* (0001) LiMn3Ge2Te6 surface (space group R-3m, No. 166): r²SCAN work function φ 3.45 eV
* delafossite PrCuO2: HSE (remark: 4f levels left out) theoretical energy gap 3.72 eV
* PdPtSi (space group P-62m): GGA-PBEsol resistivity ρ at 300 K 20.9 uOhm cm
* TlNdS2 (space group R-3m, No. 166), carriers: electrons: a model fitted to full electron-phonon transport (PBEsol, on bands fitted to HSE06's) optimal orientation-averaged n-type S²σ from a model fitted to full e-ph matrix elements 13 μW/(cm K²)
* NiGe (space group P6/mmm, No. 191): r²SCAN crystal density 7.84 g/cm3, decomposition energy (negative if stable) 95 meV/atom, cohesive energy (E_coh) 4.43 eV atom⁻¹, N(E_F) 0.59 per eV per atom
* RbLiNb2Se4 (space group P-3m1): r2SCAN+rVV10 modulus of rigidity 47 GPa, elastic modulus 114 GPa
* (110) Heusler Co2MnSi surface (space group Fm-3m, No. 225): r²SCAN surface formation energy 2.41 J/m²
* Mg2TaN2 (space group R-3m, No. 166): r2SCAN+rVV10 ΔE_f -0.96 eV atom⁻¹
* CaMgZn2O4 (space group Pmn21): r²SCAN (remark: without LO-TO splitting) highest-frequency Γ mode without LO–TO splitting 585 1/cm
* Bi2ZnO6 (space group P4_2/mnm, No. 136): HSE theoretical direct gap E_g^dir 0.60 eV, theoretical band-gap energy (incl. SOC) 0.55 eV [experiment: band gap 1.53 eV (trirutile), band gap 1.8 eV (approximate, n-type conducting)]
* W3B4 (space group Immm, No. 71): r²SCAN bulk modulus B 353 GPa
* ZrAu3 (space group Pmmn, No. 59): r2SCAN+rVV10 net magnetization 0.00 Bohr magnetons per atom